Computed values

monoclinic ZrO2 (P21/c), interstitial Zr, charge +3, spin 1/2, about C1 symmetry, nucleus: Zr with 7 O at 2.01 to 2.36 Å and 1 Zr at 2.57 Å, 2.57 Å from the atom with the most spin | DD-PBE0 on HSE06 geometries (remark: not checked against measurements) | ⁹¹Zr nuclear quadrupole coupling constant (NQCC): 36.9 MHz